{"compound": "monoclinic Pb2SeO4F2", "space_group": "#15", "system": "substitutional N impurity at the O site (site 1 of 2), 1/16 substitution", "method": "HISS", "calculated width of the largest electronic gap close to EF [eV]": 3.380, "calculated electronic gap between occupied and empty levels [eV]": 3.380, "cell spin magnetic moment [μB]": 1, "maximum atom-resolved spin moment [μB]": 0.672}
{"compound": "tetragonal Ba2CaCr2O6", "space_group": "#139", "system": "neutral Ba vacancy defect, simulation box of 44 atoms", "method": "HISS", "remark": "doubtful", "calculated width of the largest electronic gap close to EF [eV]": 0.841}
{"compound": "monoclinic RhTeBr", "space_group": "#12", "method": "rVV10", "atomic volume [Å³ per atom]": 25.7}
{"compound": "rhombohedral Ti2V2C3N", "space_group": "#166", "system": "neutral N self-interstitial, 32-atom simulation cell, with respect to the elemental phases", "method": "PET-OMat-S (machine-learned potential)", "formation energy [eV]": 3.81}
{"compound": "trigonal ZrTaS2Te2", "space_group": "#156", "system": "neutral Ta-on-Zr antisite, 24-atom simulation cell, with respect to the elemental phases", "method": "optB88-vdW", "remark": "doubtful: it includes the strain energy of another functional's geometry", "formation energy [eV]": 1.66}
{"compound": "monoclinic Ag2B2SSe3(100) surface", "space_group": "#5", "system": "4.5 Å thick layer", "method": "DFT (r2SCAN)", "surface energy σ [J m⁻²]": 0.63}
{"compound": "orthorhombic Zr4GaC2", "space_group": "#63", "system": "neutral Ga vacancy defect, simulation box of 42 atoms", "method": "r2SCAN+SOC", "density of states within about 0.4 eV of the Fermi energy [states/eV per atom]": 0.531}
{"compound": "monoclinic Mg2CdZn3S6", "space_group": "#8", "system": "neutral S vacancy defect (next to 4 Zn), 24-atom simulation cell, with respect to the elemental phases", "method": "hybrid DFT (HSE06)", "formation energy [eV]": 4.13}
{"compound": "monoclinic SnAsTe3", "space_group": "#11", "method": "DFT-PBEsol", "density of states within about 0.2 eV of the Fermi energy [states/eV per atom]": 0.427}
{"compound": "orthorhombic In2PAs", "space_group": "#26", "method": "hybrid DFT (HSE06)", "ΔHf [eV/atom]": -0.34}
{"compound": "triclinic VHf4TaC6", "space_group": "#1", "method": "DFT (r2SCAN)", "a-axis length [Å]": 3.207, "cell parameter along the b axis [Å]": 6.417, "c [Å]": 7.167}
{"compound": "monoclinic Pb2HgSnTe2Se2", "space_group": "#10", "method": "DFT-PBEsol", "atomic volume [Å³ per atom]": 28.9}
{"compound": "Cs2PbSn2Te4", "space_group": "C2/m", "method": "DFT-PBEsol", "calculated minimum vertical band gap [eV]": 0.820}
{"compound": "SrCa2Au3", "space_group": "P4/mmm", "system": "(101) surface, 3.4 Å film", "method": "hybrid DFT (HSE06)", "remark": "doubtful: it includes the strain energy of another functional's geometry", "surface energy σ [J m⁻²]": 0.76}
{"compound": "tetragonal K2MnCl4Br2(101) surface", "space_group": "#139", "system": "11.3 Å thick layer", "method": "PET-OMat-S (machine-learned potential)", "surface energy σ [J m⁻²]": 0.04}
{"compound": "monoclinic Ag2SbTe2Se", "space_group": "#8", "method": "HSE12s", "density of states within about 0.4 eV of the Fermi energy [states/eV per atom]": 0.554}